Calculated properties

MgHfSb in P4/nmm; PET-MAD-S 1.6 (machine-learned potential); incompressibility: 71 GPa
Zr2Au2AlGa in P-4m2; MACE-MPA-0 (machine-learned potential); incompressibility: 107 GPa
sodium hydroselenide in Ama2; PET-OMAD-S (machine-learned potential); incompressibility: 12 GPa
Cs2CdPbO4 in P2/m; MACE-MPA-0 (machine-learned potential); incompressibility: 69 GPa
Pb3Zn2S5 in C2/m; MACE-MPA-0 (machine-learned potential); incompressibility: 30 GPa
HfTi3Mn3Ir in Pmmm; SevenNet-0 (machine-learned potential); incompressibility: 188 GPa
A15 V3Pd in Pm-3n; HSE06 hybrid DFT; incompressibility: 224 GPa
Ca4YIn5 in P4/mmm; DFT (PBEsol); incompressibility: 43 GPa